Calculated properties

formula & case & theory & remark & ¹⁷O quadrupole coupling constant (C_Q) [MHz] \\
\hline
amorphous InGaZnO4 (cooled at 270 K/ps) & O atom (bonded to 2 Ga and 1 Zn; 3.44 Å from the defect) at interstitial H (charge +1; as a hydroxyl; nearest metals Ga at 2.3 Å, Ga at 2.5 Å, In at 3.2 Å, Ga at 3.4 Å and In at 3.5 Å) & LAK on r2SCAN geometries & such values missed their lab check; a learned potential made the glass; includes a lasting rearrangement of the glass & -4.04 \\